crystal, symmetry, system, theory, remark, result, experiment
AgGaSi2P4, I-4, -, "an optimally tuned hybrid (PBE-based, with a spin-orbit correction)", -, "offset of the lowest direct gap above the band gap, calculated with the optimally tuned hybrid 0.07 eV", -
w-boron nitride, P6_3mc, -, r²SCAN, -, "highest piezoelectric coupling k² for thickness-longitudinal vibration 2.1 %; highest longitudinal piezoelectric charge constant 1.2 pC/N; maximum longitudinal piezoelectric stress coefficient 1.21 C/m²; largest transverse piezoelectric stress coefficient e31,f of a film clamped in plane 0.73 C/m²; maximum longitudinal piezoelectric voltage coefficient 18.1 mV m/N; max. harvester FoM e31,f²/ε 8.9 GPa", -
Tl2Ni3IrTe6, P-3m1, -, r²SCAN+rVV10, -, G-modulus 26 GPa; E-modulus 65 GPa, -
Rb2K4O, P2_1/m, -, r²SCAN, -, cell volume per atom 61.9 Å^3/atom, -
diarsenic tritelluride (As2Te3), P-3m1, -, r²SCAN+rVV10, -, formation energy per atom 0.01 eV/atom, As2Te3 (C2/m): formation enthalpy = -38 kJ/mol
tricobalt phosphide (Co3P), P4/nmm, -, PBEsol, -, G-modulus 115 GPa; E-modulus 298 GPa, -
ZnPtO3 (11-20) surface, R3c, -, r²SCAN, -, surface energy γ 1.87 J/m^2, -
Na2VTe2 (0001) surface, R-3m, -, r²SCAN+rVV10, -, surface energy γ 0.28 J/m^2, -
hexagonal tungsten monocarbide, -, "wavelength: 633, thickness: 10", "PBEsol, from the optical spectrum", -, Drude plasma energy ħω_p 3.32 eV, -
Li5Sc4WIr4AuSn5, I-4, -, "r²SCANh, of the electrons alone, at long wavelengths", -, refr. index 4.030; birefringence δ 0.012, -
magnesium telluride (MgTe), P6_422, -, r²SCAN+rVV10, without LO-TO splitting, ω_max(Γ) 302 1/cm, -
Sc3Si5, Fdd2, -, r²SCAN, -, formation energy per atom -0.62 eV/atom, "Sc3Si5 (AlB2 type, P6/mmm): formation enthalpy = -569 kJ/mol (298 K)"
AgGaI4, I-4, -, LDA, -, D_calc 5.38 g/cc; energy above the convex hull of competing phases -35 meV/atom, -
Ba7LaSi16, P-3m1, -, "r²SCAN+rVV10, from the optical spectrum", -, Drude plasma energy ħω_p 3.20 eV, -
MoTe, P6_3/m, -, r²SCAN+rVV10, -, D_calc 6.83 g/cc; energy above the convex hull of competing phases 14 meV/atom; cohesive energy 4.49 eV/atom; density of states at the Fermi energy 0.43 per eV per atom, -
InAl4N5, P21, (301) surface, r²SCAN+rVV10, -, surface energy γ 2.45 J/m^2, -
Ta5W2Mo2B2 (1 1 1) surface, Cmmm, -, r²SCAN, -, surface energy γ 3.10 J/m^2, -
HgAl2GeSb4, I-4, -, r²SCAN, -, magnetic moment per atom 0.00 μB per atom, -
ruthenium monophosphide (RuP), P-1, -, r²SCAN, -, D_calc 8.14 g/cc; energy above the convex hull of competing phases -26 meV/atom; cohesive energy 5.47 eV/atom; density of states at the Fermi energy 0.28 per eV per atom, RuP (Pnma): density = 8.194 g/cm³ (x-ray)
Hf2BeC2, R3m, -, "phonons alone in r²SCAN, at 300 K", -, r2SCAN electron mean free path at room temperature 28.6 nm, -
tetragonal scheelite bismuth vanadium tetraoxide (1 1 4) surface, -, -, r²SCAN, perhaps lowered by a distortion, surface energy γ 0.49 J/m^2, -
Tm2SnS5, Imm2, -, HSE06, -, D_calc 5.00 g/cc; energy above the convex hull of competing phases 27 meV/atom, -
Cs4HgGa12Sb6P4, I-43m, temperature: 300, Boltzmann equation in r²SCAN, -, average phonon broadening relative to mode frequency at room temperature from the BTE with the r2SCAN functional 0.98 %, -
ScB3, P6/mmm, -, r²SCAN, -, G-modulus 126 GPa; E-modulus 299 GPa, -